Computed values

crystal  symmetry  method  remark  net spin moment [Bohr magnetons per atom]
CrTi2N3  C2/m  r²SCAN  -  0.0
GaIr5Ta4  P2/m, #10  r²SCAN  -  0.0
Al2GaP3  Cc, #9  r²SCAN  -  0.0
AuNi5B4  C2/m, #12  GGA-PBEsol  -  0.0
Ni7FeN  Pmma, #51  r²SCAN  the magnetic order is undecided  0.0
RbSeS  P-1, #2  r2SCAN+rVV10  -  0.0
Ru13Ti8Ge7  P1, #1  r²SCAN  -  0.0
Al2Zn5Hg2Se6S4  P-4m2, #115  r2SCAN+rVV10  -  0.0
CaEu2Ag2  Cmmm  r²SCAN  -  0.0
PbCl2-type europous fluoride  -  r²SCAN  the magnetic order is undecided  2.3
SnCaF6  Fm-3m, #225  r²SCAN  -  0.0
CuSc3SiS7  P63  r²SCAN  -  0.0